Computed values

When a complex of a Sr atom occupying a Hf lattice site and Cu in an interstitial position in monoclinic HfO₂ (charge -1, atom: Sr with 7 O at 2.27 to 2.47 Å, part of the defect) is calculated with r2SCAN ΔSCF (remark: such values missed their lab check, which had only other elements), the core-level Sr 3d binding-energy shift (relative to Sr on Hf's site at charge -2) is 0.37 eV, the initial-state part of the Sr 3d shift (relative to Sr on Hf's site at charge -2) is 0.39 eV and the final-state (screening) part of the Sr 3d shift (relative to Sr on Hf's site at charge -2) is -0.02 eV.
We ran PBEsol ΔSCF on HSE06 geometries on an O atom (bonded to 2 Si at 1.61 to 1.62 Å with an angle of 142°; 4.8 Å from the defect's centre; 1.1 Å into the amorphous SiO2 from the Si0.75Ge0.25/SiO2 interface at the channel's upper face) at a Si vacancy with added 3 H (charge +1; 2.9 Å into the Si0.75Ge0.25 from the Si0.75Ge0.25/SiO2 interface at the channel's upper face) in a stack of HfO2/SiO2 on Si0.75Ge0.25(001) strained to Si (remark: atoms' shifts narrowly missed their lab check; one small model of the interface; the alloy is an ordered stand-in) and found that its core-level O 1s binding-energy shift (relative to the mean line inside the amorphous SiO2 on the channel's upper face without the defect) is -0.48 eV, its initial-state part of the O 1s shift (relative to the mean line inside the amorphous SiO2 on the channel's upper face without the defect) is 0.01 eV and its final-state (screening) part of the O 1s shift (relative to the mean line inside the amorphous SiO2 on the channel's upper face without the defect) is -0.49 eV.